[r²SCAN+rVV10] β-Si3N4(0001) with 6.0 F and 6.0 NH per nm², etch step (*N)SiF3 + CH3F(g) → *N(CH3) + SiF4(g) (CH3F breaking the last Si-N back bond; once the site has reacted with 2 HF), 1.50 nm² cell: Si-F distance at the transition state (a bond that the reaction forms) = 1.69 Å, N-C distance at the transition state (a bond that the reaction forms) = 2.50 Å, scissile F–C bond length in the transition structure = 2.11 Å, scissile Si–N bond length in the transition structure = 1.86 Å, lower bound on the wavenumber of the unstable (imaginary) mode at the TS = 407 cm^-1